Formula & System & Theory & Remark & Conduction band discontinuity, Ec(PtS2) − Ec(polar layer) [eV] & ECB of PtS2 on the vacuum scale (zero in the vacuum beneath the polar layer) [eV] \\
\hline
monolayer PtS2 on a polar monolayer of α-In2Se3-type Ga2Te3 & 2×2 on √3×√3 cells, rotated by 30°, the polar layer strained to fit, the polar layer's dipole towards PtS2, which lies on its fourfold side & HSE06 on r2SCAN+rVV10 geometries & not checked against measurements & -0.367 & -5.136 \\